Computed values

Compound; Space group; Method; Remark; Bulk over shear modulus; Longitudinal sound speed [km/s]; Transverse sound speed [km/s]; Mean sound speed [km/s]; Debye temperature [K]; Minimum lattice thermal conductivity [W/(m K)]
Sc2NiPtGa4; Amm2, No. 38; r²SCAN; metallic, and in good metals electrons carry most of the heat; 1.98; 5.10; 2.80; 3.12; 368; 0.93